Calculated properties

Q: What does r²SCAN give for a neutral missing Fe atom (v_Fe) in monoclinic UFeGe (No. 11) (Fe-rich growth conditions)?
A: The formation energy is 0.76 eV.

Task: estimate the r2SCAN+rVV10 result for a neutral In vacancy in Y2InSe (Cmcm) (In-rich).
Answer: formation energy 2.19 eV

Task: estimate the r2SCAN+rVV10 result for a neutral missing Bi atom (v_Bi) in tetragonal NaAgBi (No. 129) (Bi-rich growth conditions).
Answer: formation energy 0.90 eV

Q: What does r²SCAN give for a neutral missing Fe atom (v_Fe) in triclinic Fe13Si2 (No. 2) (Fe-rich growth conditions)?
A: The formation energy is 1.56 eV.

Q: What does r2SCAN+rVV10 give for a neutral missing Se atom (v_Se) in orthorhombic BaYAgSe3 (No. 63) (Se-rich growth conditions)?
A: The formation energy is 2.82 eV.

Q: What does PBEsol give for a neutral missing Zn atom (v_Zn) in tetragonal CaPt2Zn4 (No. 136) (Zn-rich growth conditions)?
A: The formation energy is 1.33 eV.

Task: estimate the r²SCAN result for a neutral missing N atom (v_N) in hexagonal Hf3ZrN2 (No. 194) (N-rich growth conditions).
Answer: formation energy 3.82 eV

Q: What does r²SCAN give for a neutral missing Cu atom (v_Cu) in rhombohedral CuGePS (No. 160) (Cu-rich growth conditions)?
A: The formation energy is 0.87 eV.

Q: What does r2SCAN+U give for a neutral missing O atom (v_O) in monoclinic SrLaMnSbO6 (No. 7) (O-rich growth conditions)?
A: The formation energy is 4.45 eV.

Q: What does r²SCAN give for a neutral missing N atom (v_N) in orthorhombic K2SiN2 (No. 72) (N-rich growth conditions)?
A: The formation energy is 4.38 eV.

Task: estimate the r2SCAN+rVV10 result for a neutral missing Se atom (v_Se) in tetragonal Zn5Te4Se (No. 82) (Se-rich growth conditions).
Answer: formation energy 3.92 eV

Q: What does r²SCAN give for a neutral missing S atom (v_S) in tetragonal Al2TeS2 (No. 109) (S-rich growth conditions)?
A: The formation energy is 3.64 eV.

Q: What does r²SCAN give for a neutral missing Pb atom (v_Pb) in monoclinic Sr3Pb2MgO8 (No. 6) (Pb-rich growth conditions)?
A: The formation energy is 6.46 eV.

Task: estimate the r²SCAN result for a neutral missing Se atom (v_Se) in monoclinic Ag2InGaTe2Se2 (No. 5) (Se-rich growth conditions).
Answer: formation energy 2.36 eV

Task: estimate the r2SCAN+rVV10 result for a neutral missing O atom (v_O) in TiO2-B (O-rich growth conditions).
Answer: formation energy 5.54 eV

Q: What does r²SCAN give for a neutral missing O atom (v_O) in rhombohedral DyAgO2 (No. 166) (O-rich growth conditions)?
A: The formation energy is 4.68 eV.

Task: estimate the r²SCAN result for a neutral O vacancy in Ra2Ru3O8 (C2/m) (O-rich).
Answer: formation energy 3.30 eV

Task: estimate the r²SCAN result for a neutral missing N atom (v_N) in rhombohedral Hf4AuC2N (No. 166) (N-rich growth conditions).
Answer: formation energy 3.47 eV

Task: estimate the r2SCAN+rVV10 result for a neutral Sn vacancy in Sr3Ag2Sn3 (Cmcm) (Sn-rich).
Answer: formation energy 1.64 eV

Task: estimate the r2SCAN+rVV10 result for a neutral Se vacancy in Cu2MnSiSe4 (Pmn21) (Se-rich).
Answer: formation energy 2.80 eV

Q: What does r2SCAN+rVV10 give for a neutral missing Cd atom (v_Cd) in orthorhombic MgCd3S4 (No. 31) (Cd-rich growth conditions)?
A: The formation energy is 4.55 eV.

Q: What does r2SCAN+rVV10 give for a neutral missing Te atom (v_Te) in tetragonal AgZn2InTe4 (No. 82) (Te-rich growth conditions)?
A: The formation energy is 2.47 eV.

Task: estimate the r²SCAN result for a neutral missing N atom (v_N) in trigonal Sc2TiN3 (No. 164) (N-rich growth conditions).
Answer: formation energy 3.84 eV

Q: What does r²SCAN give for a neutral missing Ca atom (v_Ca) in tetragonal Sr4CaO5 (No. 87) (Ca-rich growth conditions)?
A: The formation energy is 8.47 eV.